WC-type NbN (P-6m2), +0.75% shear strain between [1-100] and [0001] by HSE12 -> computed energy gap 0.0 eV [experiment: unstrained NbN (δ, cubic, Fm-3m): band gap = 0 eV (a metal, no gap)]
Mn2Li5Ga (Pbam) by PBEsol+DMFT -> computed energy gap 0.0 eV
C5H13Cl3N2Zn (P21) by HLE17 -> computed energy gap 6.3 eV
CsRbLi2Br4 (Imm2), +1.2% shear strain between [100] and [010] by HSE06 -> computed energy gap 5.3 eV
CsCl-type CoSi, +1.6% uniaxial strain along [001], other dimensions held by GW (G₀W₀@PBEsol) -> computed energy gap 0.0 eV
Ti4FeZn (P4/mmm) by HSE06 -> computed energy gap 0.0 eV
CoIr3 (Pm-3m), +2.4% biaxial strain in the (001) plane, other dimensions held by WC -> computed energy gap 0.0 eV
ordered Ba0.5Ca1.5Rh3Cu (R3m) by HSE12s -> computed energy gap 0.0 eV
Sr3PbCu2O6 (P1), Cm order by HSE12s (remark: doubtful: this method may have relaxed the cell to another structure than the given one) -> computed energy gap 1.3 eV
La2FeAlO6 (C2/m) by r2SCAN (remark: doubtful: two programs disagree under PBEsol) -> computed energy gap 1.5 eV
Cd2Pb3Sn3S8 (Pmm2) by PBEsol -> computed energy gap 0.0 eV
Nb4Ru5Ag (C2/m) by BEEF-vdW -> computed energy gap 0.0 eV